First-principles data

According to r²SCAN+rVV10, CoHf2Se6 (space group C2/m) has a density of 7.44 g/cm³, an energy above competing phases of 42 meV/atom and a cohesive energy of 4.95 eV/atom.
At the r²SCAN+rVV10 level, AlTe (space group P6_3/mmc, #194) shows a density of 4.09 g/cm³ and a cohesive energy of 3.56 eV/atom.